Simulation summary

orthorhombic Mg$_2$NbN$_3$ [Cmc2$_1$, no. 36] by HSE06 → calculated band gap 3.80 eV
monoclinic InZr$_2$Se$_4$ [P2/m, no. 10] by r2SCAN → net moment 0.00 μB per atom